According to DFT-HSE06, an As-for-S substitution (As_S) (site 2 of 3) in ordered SnS1.75Se0.25 (space group R3m) (14.3% As doping) (remark: doubtful: the k-mesh, or the interpolation on it, may be too coarse) has a total magnetic moment per cell of 1 μ_B and a largest local magnetic moment (spin contribution) of 0.287 μ_B.

According to DFT-r2SCAN, a neutral C vacancy (next to 4 Si) in HfSi4C5 (space group I-4) (40-atom cell, from the pure elements) has a ΔE_f of 4.20 eV.

According to DFT-PBEsol, a neutral vacancy on the S sublattice (V_S) (next to 2 Mo and 1 W) in a sheet of MoW2S6 (27 atoms per supercell) has a calculated widest band gap in the vicinity of the Fermi level of 1.032 eV and a calculated gap between the highest occupied and lowest unoccupied levels of 1.032 eV.

At the DFT (LDA) level, ordered Hf0.5Zr0.5O2 (space group P21/m) (remark: doubtful: it includes the strain energy of another functional's geometry) shows an E_form of -3.90 eV per atom.